DFT results

mBJ predicts that an Al-on-Ti substitution (Al_Ti) (site 2 of 2) in ordered Hf0.25Zr0.25Ti0.5O2 (space group Imm2) (25% Al substitution) (remark: doubtful) has a total spin moment ms of the cell of 1 μB.